Simulation summary

Calculations on a small hole polaron in BaSb$_2$Se$_4$ [P2$_1$/c, monoclinic] with r2SCAN+rVV10 (remark: no self-trapped carrier was found) yield a stabilisation energy of the self-trapped state of 0.00 eV.
With r2SCAN, we obtain for a self-trapped electron polaron in Sc$_2$S$_3$ [C2/m, monoclinic] (remark: no self-trapped carrier was found) a stabilisation energy of the self-trapped state of 0.00 eV.
With r2SCAN+rVV10, we obtain for a self-trapped electron polaron in C$_{12}$H$_{18}$Br$_4$ [Cc, monoclinic] a stabilisation energy of the self-trapped state of 1.56 eV, an energy level below the conduction band minimum of 3.61 eV and a distortion energy E$_{dist}$ of 2.05 eV.
With r2SCAN, we obtain for a self-trapped electron polaron in calcium ferrite-type MgAl$_2$O$_4$ (remark: no self-trapped carrier was found) a stabilisation energy of the self-trapped state of 0.00 eV.
Calculations on a self-trapped electron polaron in C$_{14}$H$_{11}$LiO$_4$ [P$\bar{1}$, triclinic] with r2SCAN+rVV10 yield a stabilisation energy of the self-trapped state of 0.46 eV, an energy level below the conduction band minimum of 1.28 eV and a distortion energy E$_{dist}$ of 0.82 eV.
With r2SCAN, we obtain for a small hole polaron in ordered PbZr$_{0.2}$Ti$_{0.8}$O$_3$ [Cmm2, orthorhombic] (remark: no self-trapped carrier was found) a stabilisation energy of the self-trapped state of 0.00 eV.
With r2SCAN, we obtain for a small hole polaron in CaGa$_2$As$_2$ [R$\bar{3}$m, rhombohedral] (remark: no self-trapped carrier was found) a stabilisation energy of the self-trapped state of 0.00 eV.
Calculations on a small hole polaron in ordered Ge$_{0.4375}$Si$_{0.5625}$ [Pm, monoclinic] with r2SCAN (remark: no self-trapped carrier was found) yield a stabilisation energy of the self-trapped state of 0.00 eV.
With r2SCAN, we obtain for a self-trapped electron polaron in Cd$_2$GeP$_4$ [Pnma, orthorhombic] (remark: no self-trapped carrier was found) a stabilisation energy of the self-trapped state of 0.00 eV.
Calculations on a self-trapped hole in CuC2N3 [Cmcm] with r2SCAN+rVV10 (remark: no self-trapped carrier was found) yield a stabilisation energy of the self-trapped state of 0.00 eV.
With r2SCAN+rVV10, we obtain for a self-trapped electron in rock-salt BaSe [Fm-3m] (remark: no self-trapped carrier was found) a stabilisation energy of the self-trapped state of 0.00 eV.
Calculations on a small hole polaron in ordered Ge$_{0.125}$Si$_{0.875}$ [P$\bar{4}$3m, cubic] with r2SCAN (remark: no self-trapped carrier was found) yield a stabilisation energy of the self-trapped state of 0.00 eV.